First-principles data

At the rev-vdW-DF2//r²SCAN+rVV10 level, initially clean rutile SnO2(110) with 3.1 adsorbed HCl molecules per nm² (1.29 nm² slab cell) (remark: sensitive to the slab's thickness) shows a ΔE_vac vs. the unmodified surface (referenced to the potential deep in the slab) of 0.01 eV.
According to optB88-vdW//rev-vdW-DF2, the reaction Ru(chd)(CO)3* → Ru(CO)3* + chd* on Ru(0001) precovered with 10.1 H per nm² (1.59 nm² cell, chd: 1,3-cyclohexadiene) (remark: the same calculation in rev-vdW-DF2 missed its lab check on clean surfaces' barriers; the barrier may be too high, as the path starts above the reactants' lowest state; the search may have missed a lower arrangement of the layer; only an estimate, as no saddle converged; the clean surface's value is doubtful) has a difference in gas-referenced transition-state energy between the covered and clean surfaces (covered − clean) of 0.59 eV.